InAuAgZr (space group #216) | r²SCAN | lightness (L*): 77 | color coordinate a*: -2 | b* value: -2 | C* (CIELAB color): 3
CaMgPt2Al (space group I-4m2) | r²SCAN | lightness (L*): 80 | color coordinate a*: 1 | b* value: 10 | C* (CIELAB color): 10
CuNi₃FeLa (space group #187) | r²SCAN | lightness (L*): 82 | color coordinate a*: 3 | b* value: 3 | C* (CIELAB color): 4
Sn₄Ag₃RhSr₂ (space group #115) | r²SCAN | lightness (L*): 78 | color coordinate a*: 7 | b* value: 13 | C* (CIELAB color): 15
ordered Ba₀.₅Sr₀.₅Pd (space group #26) | r²SCAN | lightness (L*): 70 | color coordinate a*: 3 | b* value: 0.00 | C* (CIELAB color): 3
In₃AuNi₂Y₃ (space group #189) | r²SCAN | lightness (L*): 79 | color coordinate a*: 1 | b* value: 2 | C* (CIELAB color): 2
Co₄Mn₃As (space group #139) | r²SCAN | lightness (L*): 76 | color coordinate a*: -5 | b* value: -6 | C* (CIELAB color): 8
Y4In5Ga2 (space group P2/m) | r²SCAN | lightness (L*): 78 | color coordinate a*: 2 | b* value: -1 | C* (CIELAB color): 2
CdAu₅Li₆ (space group #71) | r²SCAN | lightness (L*): 92 | color coordinate a*: -1 | b* value: 1 | C* (CIELAB color): 2
In₂MgSc (space group #63) | r²SCAN | lightness (L*): 81 | color coordinate a*: 1 | b* value: 3 | C* (CIELAB color): 3
Sc4P3 (space group I-43d) | r²SCAN | lightness (L*): 67 | color coordinate a*: 2 | b* value: -1 | C* (CIELAB color): 2
Bi₂Y₃Sb (space group #164) | r2SCAN+rVV10 | lightness (L*): 70 | color coordinate a*: 0.00 | b* value: 1 | C* (CIELAB color): 1
LaYRu2Zn (space group Imm2) | r²SCAN | lightness (L*): 77 | color coordinate a*: 2 | b* value: -2 | C* (CIELAB color): 3
Ni₂TlSe₂ (space group #139) | r²SCAN | lightness (L*): 67 | color coordinate a*: -10 | b* value: 1 | C* (CIELAB color): 10
Sn₃Pt₂Y₃ (space group #189) | r²SCAN | lightness (L*): 77 | color coordinate a*: 6 | b* value: -1 | C* (CIELAB color): 6
CaPdIn6 (space group P4/mmm) | r²SCAN | lightness (L*): 86 | color coordinate a*: 0.00 | b* value: -2 | C* (CIELAB color): 2
GaNiU (space group #189) | r²SCAN | lightness (L*): 79 | color coordinate a*: 2 | b* value: 3 | C* (CIELAB color): 3
Sc₄Sr₂As₃O₂ (space group #139) | r²SCAN | lightness (L*): 52 | color coordinate a*: -4 | b* value: -9 | C* (CIELAB color): 9
AgPd₁₄Zr (space group #123) | r²SCAN | lightness (L*): 83 | color coordinate a*: 3 | b* value: 3 | C* (CIELAB color): 4
WTa₃ (space group #65) | r²SCAN | lightness (L*): 75 | color coordinate a*: 1 | b* value: 0.00 | C* (CIELAB color): 1
Ca2Cu15Al2 (space group R-3m) | r²SCAN | lightness (L*): 86 | color coordinate a*: 1 | b* value: 5 | C* (CIELAB color): 5
Ba3Ni(CN)3 (space group P63/m) | r²SCAN | lightness (L*): 66 | color coordinate a*: -5 | b* value: 16 | C* (CIELAB color): 16
Ag₄PtLa₅ (space group #123) | r²SCAN | lightness (L*): 77 | color coordinate a*: -9 | b* value: 7 | C* (CIELAB color): 11
AuPt₄Fe₅ (space group #123) | r²SCAN | lightness (L*): 81 | color coordinate a*: -2 | b* value: 2 | C* (CIELAB color): 3